amorphous In-Ga-Zn oxide (In:Ga:Zn = 4:1:1), In atom (neighbours O at 2.02, 2.03, 2.03 and 2.14 Å; nearest metal In at 3.35 Å; 3.93 Å from the defect) at an O vacancy holding one H (charge 0; as H on metal; the missing O was bonded to 3 In; nearest metals Ga at 2.0 Å, In at 2.3 Å, In at 2.3 Å, In at 2.6 Å and In at 3.7 Å) by HSE06 on r2SCAN geometries (remark: not checked against measurements; a learned potential made the glass; the structure isn't a minimum in HSE06; it may ionize in a larger cell; this method's Ga and In couplings were 30 to 70% too small in two measured radicals; the isotropic part lacks core polarization; this form is never the stable one in HSE06) -> isotropic ¹¹⁵In hyperfine coupling 93.0 MHz, principal ¹¹⁵In hyperfine value (smallest in size) 88.0 MHz, principal ¹¹⁵In hyperfine value (middle in size) 88.0 MHz, principal ¹¹⁵In hyperfine value (largest in size) 104 MHz
amorphous In-Ga-Zn oxide (In:Ga:Zn = 1:1:2), In atom (neighbours O at 2.10, 2.11, 2.12, 2.39 and 2.48 Å; nearest metal Ga at 2.92 Å; 2.01 Å from the defect) at an O vacancy with one H 4.0 Å away (charge 0; as H on metal; the missing O was bonded to 2 In and 2 Zn; the metals nearest to the vacant site are Ga at 1.8 Å, In at 2.0 Å, Zn at 2.1 Å, Zn at 2.8 Å and Zn at 3.3 Å) by LAK on r2SCAN geometries (remark: not checked against measurements; a learned potential made the glass; the isotropic part lacks core polarization; this form is never the stable one in HSE06) -> isotropic ¹¹⁵In hyperfine coupling 572 MHz, principal ¹¹⁵In hyperfine value (smallest in size) 539 MHz, principal ¹¹⁵In hyperfine value (middle in size) 543 MHz, principal ¹¹⁵In hyperfine value (largest in size) 633 MHz
amorphous InGaZnO4 quenched at 270 K/ps, In atom (neighbours O at 2.12, 2.14, 2.16, 2.19, 2.27 and 2.34 Å; nearest metal Zn at 2.89 Å; 4.63 Å from the defect) at an O vacancy with one H 3.0 Å away (charge 0; as H on metal; the missing O was bonded to 1 In, 1 Ga and 1 Zn; the metals nearest to the vacant site are Zn at 1.7 Å, In at 2.1 Å, Ga at 2.5 Å, Zn at 3.2 Å and Zn at 3.5 Å) by HSE06 on r2SCAN geometries (remark: not checked against measurements; a learned potential made the glass; this method's Ga and In couplings were 30 to 70% too small in two measured radicals; the isotropic part lacks core polarization; this form is never the stable one in HSE06) -> isotropic ¹¹⁵In hyperfine coupling 51.2 MHz, principal ¹¹⁵In hyperfine value (smallest in size) 50.5 MHz, principal ¹¹⁵In hyperfine value (middle in size) 50.9 MHz, principal ¹¹⁵In hyperfine value (largest in size) 52.1 MHz
amorphous In-Ga-O with In:Ga = 3:1, In atom (neighbours O at 2.07, 2.09, 2.11, 2.13 and 2.36 Å; nearest metal In at 3.26 Å; 1.96 Å from the defect) at an O vacancy with one H 3.2 Å away (charge 0; as H on metal; the missing O was bonded to 4 In; the metals nearest to the vacant site are In at 1.9 Å, In at 2.0 Å, In at 2.4 Å, In at 3.8 Å and In at 3.8 Å) by HSE06 on r2SCAN geometries (remark: not checked against measurements; a learned potential made the glass; it may ionize in a larger cell; this method's Ga and In couplings were 30 to 70% too small in two measured radicals; the isotropic part lacks core polarization; this form is never the stable one in HSE06) -> isotropic ¹¹⁵In hyperfine coupling 487 MHz, principal ¹¹⁵In hyperfine value (smallest in size) 466 MHz, principal ¹¹⁵In hyperfine value (middle in size) 470 MHz, principal ¹¹⁵In hyperfine value (largest in size) 526 MHz
a-InGaZnO (In:Ga:Zn = 2:1:1), In atom (neighbours O at 2.11, 2.18, 2.21, 2.22, 2.28 and 2.39 Å; nearest metal Zn at 3.06 Å; 5.0 Å from the defect) at an O vacancy (charge +1; the missing O was bonded to 2 In, 1 Ga and 1 Zn; nearest metals Ga at 2.2 Å, Zn at 2.2 Å, In at 2.4 Å, In at 2.7 Å and In at 3.2 Å) by HSE06 on r2SCAN geometries (remark: not checked against measurements; a learned potential made the glass; this method's Ga and In couplings were 30 to 70% too small in two measured radicals; the isotropic part lacks core polarization; this form is never the stable one in HSE06) -> isotropic ¹¹⁵In hyperfine coupling 64.4 MHz, principal ¹¹⁵In hyperfine value (smallest in size) 62.3 MHz, principal ¹¹⁵In hyperfine value (middle in size) 62.5 MHz, principal ¹¹⁵In hyperfine value (largest in size) 68.4 MHz
amorphous In-Ga-O with In:Ga = 1:2, In atom (neighbours O at 2.09, 2.11, 2.11, 2.15 and 2.31 Å; nearest metal Ga at 3.09 Å; 4.06 Å from the defect) at an O vacancy holding one H (charge 0; as H on metal; the missing O was bonded to 2 In and 2 Ga; nearest metals Ga at 1.7 Å, Ga at 2.3 Å, In at 2.4 Å, In at 2.6 Å and Ga at 3.6 Å) by LAK on r2SCAN geometries (remark: not checked against measurements; a learned potential made the glass; it may ionize in a larger cell; the isotropic part lacks core polarization; this form is never the stable one in HSE06) -> isotropic ¹¹⁵In hyperfine coupling 94.0 MHz, principal ¹¹⁵In hyperfine value (smallest in size) 92.0 MHz, principal ¹¹⁵In hyperfine value (middle in size) 92.0 MHz, principal ¹¹⁵In hyperfine value (largest in size) 99.0 MHz
amorphous In-Zn-O with In:Zn = 5:1, In atom (neighbours O at 2.04, 2.04 and 2.15 Å; nearest metal Zn at 3.13 Å; 2.71 Å from the defect) with the most spin in its sphere at an O vacancy holding one H (charge 0; as H on metal; the missing O was bonded to 4 In; nearest metals In at 1.8 Å, In at 2.4 Å, In at 2.7 Å, In at 2.7 Å and Zn at 3.4 Å) by HSE06 on r2SCAN geometries (remark: not checked against measurements; a learned potential made the glass; it may ionize in a larger cell; this method's Ga and In couplings were 30 to 70% too small in two measured radicals; the isotropic part lacks core polarization; this form is never the stable one in HSE06) -> isotropic ¹¹⁵In hyperfine coupling 3611 MHz, principal ¹¹⁵In hyperfine value (smallest in size) 3511 MHz, principal ¹¹⁵In hyperfine value (middle in size) 3512 MHz, principal ¹¹⁵In hyperfine value (largest in size) 3811 MHz
a-InGaZnO (In:Ga:Zn = 1:3:2), In atom (neighbours O at 2.09, 2.09, 2.15, 2.20 and 2.24 Å; nearest metal In at 3.26 Å; 4.94 Å from the defect) at an O vacancy holding one H (charge 0; as H on metal; the missing O was bonded to 1 In and 2 Ga; nearest metals Ga at 1.8 Å, Ga at 2.0 Å, In at 2.4 Å, Zn at 3.3 Å and In at 3.6 Å) by LAK on r2SCAN geometries (remark: not checked against measurements; a learned potential made the glass; the isotropic part lacks core polarization; this form is never the stable one in HSE06) -> isotropic ¹¹⁵In hyperfine coupling 103 MHz, principal ¹¹⁵In hyperfine value (smallest in size) 100 MHz, principal ¹¹⁵In hyperfine value (middle in size) 101 MHz, principal ¹¹⁵In hyperfine value (largest in size) 106 MHz